First-principles data

compound, system, functional, remark, result
gas-phase dissociative electron attachment e⁻ + GaMe2(NiPr2) → GaMe(NiPr2) + CH3⁻, -, B2GP-PLYP-D3(BJ)//ωB97X-D3(BJ), not checked against measurements, thermochemical threshold energy at 0 K 3.27 eV
α-cristobalite SiO2(101) with 4.9 single silanols per nm², "reaction Hf-O-H* + AlMe3 → Hf-O-AlMe2* + CH4 (next cycle's ligand exchange; following O-H* + HfCl4 → O-HfCl3* + HCl and then O-HfCl3* + H2O → O-HfCl2(OH)* + HCl and then O-HfCl2(OH)* + H2O → O-HfCl(OH)2* + HCl and then O-HfCl(OH)2* + H2O → O-Hf(OH)3* + HCl; the grafted Hf is bonded to one O and one OH of the surface), 1.63 nm² cell", r2SCAN+rVV10, not checked against measurements, "adsorption energy before reaction (negative if bound) -1.62 eV; reaction energy (from the separated reactants to the separated products) -2.23 eV; reaction energy (from the separated reactants to the separated products, at the best site found) -2.56 eV; reaction energy (from the separated reactants to the adsorbed products, before desorption) -2.37 eV; desorption energy of the gaseous product 0.15 eV"
bare (111)B face of GaAs reconstructed with 2×2 periodicity, "neutral Sb atom on As's site, 1.66 nm² surface cell", ωB97M-V//r2SCAN+rVV10, r2SCAN+rVV10 missed its lab check, segregation energy from the fifth atomic layer to an adatom's place (negative if favourable) -0.57 eV; segregation energy from the fifth atomic layer to the top atomic layer (a site that bears an adatom) (negative if favourable) -0.15 eV; segregation energy from the fifth atomic layer to the top atomic layer (a threefold site) (negative if favourable) -0.25 eV; segregation energy from the fifth atomic layer to the third atomic layer (negative if favourable) -0.02 eV
monoclinic HfO2(010) between TiN(001) electrodes, O atom (bonded to 3 Hf at 2.10 to 2.21 Å and 1 Ti at 2.23 Å; 2.1 Å into the monoclinic HfO2(010) from the electrode's outer plane) in a stack, LAK ΔSCF on r2SCAN geometries, "atoms' shifts narrowly missed their lab check; one small model of the interface; the stack has a lower, rebuilt form; the shift's zero is unsure by a few tenths of an eV", core-level O 1s binding-energy shift (relative to the mean line 3 to 5.5 Å from the metal in the monoclinic HfO2(010)) 0.23 eV
vitreous HfSiO₄, "reaction Hf-O + NH3 → Hf-NH2 + H-O of one molecule with one Hf-O bond, at one 2.07 Å bond picked as typical, with the attacked Hf bonded to 6 O, and the leaving O to 1 Si and 2 Hf at angles of 100° and 141° to the bond, at the transition state", r2SCAN+rVV10, a learned potential made the glass; the attacked bond doesn't fully break, Bader charge of the attacked Hf 2.65 e; Bader charge of the leaving O -1.42 e; Bader charge of the molecule's N -1.35 e; Bader charge of the transferred H 0.62 e
non-crystalline Si₃N₄ with 4.3 surface NH₂ and 4.3 surface NH per square nanometer, "reaction [CH3O3S]* + HfCl4 → Cl* + [CH3O3S]HfCl3 at a full inhibitor layer of methanesulfonic acid (bound by MeSO3H + NH2* → CH3SO3* + NH3; 3.4 per nm²), 1.16 nm² supercell", r2SCAN+rVV10, not checked against measurements; its edge-sharing tetrahedra may be unusually reactive; one patch of a glass that a learned potential made; the slab has a lower form, reaction energy (from the separated reactants to the adsorbed products) -0.55 eV; reaction energy (from the separated reactants to the separated products) 0.42 eV
"AlN(0001), with NH2 on three in four of the top Al atoms and NH3 on the rest", "reaction N-H* + MoCp2H2 → N-MoH2(C5H5)* + CpH (MoCp2H2 = bis(cyclopentadienyl)dihydridomolybdenum), 1.00 nm² cell", rev-vdW-DF2//r2SCAN+rVV10, not checked against measurements; other bonds change too; the gaseous product is hardly bound there; the polar slab has an unscreened field, reaction energy (from the separated reactants to the adsorbed products) 1.78 eV
the gas-phase ion-pair formation e⁻ + TaF3Cl2 → TaF2Cl2⁺ + F⁻ + e⁻, -, CCSD(T)//ωB97X-D3(BJ), not checked against measurements, thermochemical threshold energy at 0 K 9.76 eV